DFT results

Within r²SCAN, an O atom (bonded to 2 In and 2 Zn; 2.39 Å from the defect) at interstitial H (charge -1; as a hydroxyl; nearest metals Ga at 2.4 Å, Zn at 2.5 Å, Zn at 2.5 Å, In at 2.5 Å and Zn at 2.6 Å) in amorphous phase of In-Ga-Zn-O with 2:1:3 cation stoichiometry (remark: not checked against measurements; a learned potential made the glass; it may ionize in a larger cell; metals trap two of the electrons, and in HSE06 such forms are almost never as stable as charge +1; includes a lasting rearrangement of the glass; without the cell's charged background, about 0.2 eV higher per unit of positive charge; with the core hole its sign may differ) is found to have an initial-state O 1s core-level binding energy shift relative to the O average in the defect-free film of -0.56 eV and a change in the atom's initial-state O 1s binding energy on introducing the defect of -0.26 eV. one niobium atom on an unsupported 1H-MoS2 monolayer with a pair of sulfur vacancies stacked directly above one another in the two faces (at the saddle point for penetration through the sheet) was studied in r2SCAN+rVV10, where its perpendicular distance from the mid-plane of the sheet equals 0.55 Å, its Bader charge of Nb equals 0.79 e, its local magnetic moment on the Nb atom from Hirshfeld partitioning equals 0.23 Bohr magnetons, its total magnetization equals 1 Bohr magnetons, its shortest niobium–molybdenum distance equals 2.39 Å and its shortest niobium–sulfur distance equals 2.58 Å. Within transition-state theory on r2SCAN+rVV10, the etch step (*Si)2(*SiCl)Si• + CH2F2(g) → (*Si)2(*SiCl)SiF + CH2F(g) (the dangling bond taking F from CH2F2) on Si(100)-(2×1), with one Cl on each dimer atom (1.18 nm² cell) (remark: this method missed its lab check on barriers; semilocal DFT tends to lower or remove radicals' barriers) is found to have a log10 reaction rate (s⁻¹ per free site, from gas, 1 Torr, 25 °C) of -5.5, a log10 reaction rate (s⁻¹ per free site, from gas, 1 Torr, 250 °C) of -1.7, a log10 reaction rate (s⁻¹ per free site, from gas, 1 Torr, 600 °C) of 0.5, a common logarithm of the rate coefficient in s⁻¹ for crossing the barrier from the adsorbed state at 25 °C of 1.7 and a common logarithm of the rate coefficient in s⁻¹ for crossing the barrier from the adsorbed state at 250 °C of 6.5. polar orthorhombic (Pca21) HfO2 with Y on 12.5% of the cation sites and Nb on 12.5% of the cation sites (no applied stress, random alloy modelled by one Hf24Y4Nb4O64 SQS, single-domain, axis convention: 1 the longest axis, 3 parallel to P on the fluorite-referenced branch) was studied in r²SCAN (remark: not checked against measurements), where its elastic tensor component C44 equals 87 GPa, its elastic tensor component C55 equals 78 GPa and its elastic tensor component C66 equals 121 GPa. adsorbed cyclo-CH(O)CH2CH2CHCHCH2CH2CH on the (0001) surface of ruthenium was studied in optB88-vdW//rev-vdW-DF2 (remark: the same calculation in rev-vdW-DF2 missed its lab check), where its energy of formation from H2O(g), CH4(g) and H2(g) equals 6.34 eV. The reaction O-H* + AlCl3 → O-AlCl2* + HCl at a full inhibitor layer of (dimethylamino)trimethylsilane (bound by SiMe3(NMe2) + H* → SiC3H9* + C2H7N; 0.7 per nm²) on methylated amorphous SiO2 (a model of SiOCH), with 2.8 Si-CH3 and 1.4 OH per nm² (1.45 nm² cell) was studied in r2SCAN+rVV10 (remark: not checked against measurements; from a constrained structure, not a true saddle; one patch of a glass that a learned potential made; the slab may have a lower form), where its E_TS relative to the separated reactants equals 0.60 eV, its barrier height measured from the adsorbed state equals 1.81 eV and its inhibitor-induced shift in transition-state energy (inhibited minus uninhibited surface, each at its best site) equals 1.26 eV. Within r²SCAN, a free-standing (10-10) slab, 0.37 nm thick, of NbSi2 (P6222) (atomic layers: 5, termination: Si on both faces, as-cut spacing to next Si layer: 0.66 Å, temperature: 300 K, transport direction: [1-210]) (remark: not checked against measurements) is found to have a width-normalized ballistic conductance of 3.07 G₀/nm, a ballistic conductance per unit cross-sectional area of 0.643 ×10¹⁵ S/m², a ballistic conductance per unit area relative to bulk of 1.80 and a conductivity relative to bulk at the same constant relaxation time of 2.07. Within r²SCAN, antipolar orthorhombic (Pbca) ZrO2 with Sc on 6.25% of the cation sites, compensating vacancies on 1.56% of the O sites and uncompensated vacancies on 1.56% of the O sites (stress-free, one quasi-random Zr30Sc2O62 cell) (remark: not checked against measurements) is found to have a total energy relative to the ferroelectric orthorhombic phase (Pca21) of -5.7 meV per formula unit. Within rev-vdW-DF2, the reaction SiH3SiHSiH3* → SiH3SiH* + SiH3* on Si-terminated MnP-type RhSi(011) (axes b < a < c) (remark: this method missed its lab check; an adsorbate has partly split) is found to have a forward activation barrier from the adsorbed reactant of 0.51 eV. Within r2SCAN+rVV10//rev-vdW-DF2, the reaction Rh(cyclo[CCH2CH2CHCHCH2CH2CH])(Cp)* → Rh(Cp)* + cyclo[CCH2CH2CHCHCH2CH2CH]* on Rh(211) (remark: the same calculation in rev-vdW-DF2 missed its lab check; the barrier may be far too high, as the path may not begin at the reactant's lowest pose; only an estimate, as no saddle converged; the slab's lower magnetic state isn't used) is found to have a forward activation barrier from the adsorbed reactant of 1.35 eV. An In atom (bonded to 6 O; 3.70 Å from the defect) at an O vacancy (charge 0; the missing O was bonded to 3 In; nearest metals In at 1.5 Å, In at 1.8 Å, In at 3.0 Å, In at 3.6 Å and In at 3.7 Å) in amorphous In2O3 was studied in r²SCAN (remark: such values missed their lab check, which had only other elements; a learned potential made the glass), where its ¹¹⁵In nuclear quadrupole coupling constant (C_Q) equals 106 MHz and its quadrupolar asymmetry parameter η_Q equals 0.50. Within GGA-PBEsol, O at the Σ13 (431)[-111] symmetric tilt grain boundary in bcc Mo (one solute atom per 1.01 nm²) (remark: only its sign in r2SCAN was checked against measurements) is found to have a Δ(2γ_int) per solute atom in the Rice-Wang model, solute at its most stable site on either fracture surface (negative = embrittling) of -1.91 eV. Within GGA-PBEsol, interstitial Li in 4H-SiC (P63mc) (4H polytype, charge +1) is found to have an on-site spring constant k_min of lithium in the most compliant direction of 14.1 eV/Å², a Li self-force constant in the principal direction of intermediate stiffness of 14.1 eV/Å² and an on-site spring constant k_max of lithium in the direction of greatest stiffness of 14.2 eV/Å². Within GGA-PBEsol, sphalerite-type GaN with Mg and Ti occupying 25% and 25% of the cation sublattice, respectively (0 GPa, Ga24Mg12Ti12N48 quasirandom supercell, single configuration) (remark: not checked against measurements) is found to have a lattice parameter a of 4.568 Å. interstitial hydrogen in amorphous indium zinc oxide (In:Zn = 1:3) (structure 4, 153 atoms per cell) was studied in HSE (remark: a learned potential made the glass; the activation energy is too high, to judge by measurements; the highest saddle's energy is only estimated), where its long-range diffusion barrier relative to the most stable site, q = +1 equals 1.14 eV. an O vacancy in amorphous InGaZnO4 of low density (5.53 g/cm³) (168-atom sample no. 1) was studied in r2SCAN + transition-state theory (remark: a learned potential made the glass; not checked against measurements), where its E_a of defect diffusion in charge state +2, 100–400 °C equals 1.37 eV and its log10 of the frequency factor D_0 for diffusion in cm²/s, charge +2, 100–400 °C equals -2.0.